DFT results

crystal, space group, case, functional, result
monoclinic NaIn₂GaI₄, P2/m, -1.5% uniaxial strain along [001], TPSSh, calculated band gap 1.92 eV
Mg2HgZn3Te6, P3m1, -, DFT (PBEsol), volume 30.7 Å³ per atom
chalcopyrite CuAlTe₂, -, -, r2SCAN meta-GGA, volume 27.4 Å³ per atom
TiCoSi, P4/nmm, at 10 GPa, SevenNet-l3i5 (machine-learned potential), volume 12.6 Å³ per atom